Calculated properties

CoNi3Si4 (R3) was studied in GGA-PBE, where its density of states within about 0.2 eV of the Fermi level equals 0.304 states/eV per atom.

orthorhombic PdPtFe2 (Pmmm) was studied in r2SCAN+rVV10, where its density of states within about 0.2 eV of the Fermi level equals 0.592 states/eV per atom, its mean Fermi velocity equals 4.941 10⁵ m/s, its spin polarisation near the Fermi level equals -53.06 % and its largest spin moment on one atom equals 3.192 μB.

orthorhombic NiRu3 (Pmmm) (at 7.5 GPa) was studied in rev-vdW-DF2, where its density of states within about 0.2 eV of the Fermi level equals 1.208 states/eV per atom and its mean Fermi velocity equals 3.792 10⁵ m/s.

orthorhombic ordered ScGa0.5Al0.5 (Cmmm) (on the lattice of Ti2GaAl) was studied in r²SCAN, where its density of states within about 0.2 eV of the Fermi level equals 0.712 states/eV per atom and its mean Fermi velocity equals 3.550 10⁵ m/s.

Within r²SCAN, hexagonal VWS2Te2 (P-6m2) is found to have a density of states within about 0.2 eV of the Fermi level of 0.269 states/eV per atom, a spin polarisation near the Fermi level of -80.97 % and a largest spin moment on one atom of 0.965 μB.

Within GGA-PBEsol, cubic Zn3Ta (Pm-3m) is found to have a density of states within about 0.2 eV of the Fermi level of 0.311 states/eV per atom, a mean Fermi velocity of 6.000 10⁵ m/s, a shear modulus (Hill average) of 81.83 GPa, a Young's modulus (Hill average) of 207.4 GPa, an elastic constant C11 of 225.4 GPa and an elastic constant C12 of 109.9 GPa.

tetragonal Hf2N (dihafnium nitride) (P42/mnm) (+2% uniaxial strain along [001]) was studied in WC, where its density of states within about 0.2 eV of the Fermi level equals 0.441 states/eV per atom.

Within DFT-LDA, tetragonal TaSbSe5 (I4mm) is found to have a density of states within about 0.2 eV of the Fermi level of 0.472 states/eV per atom.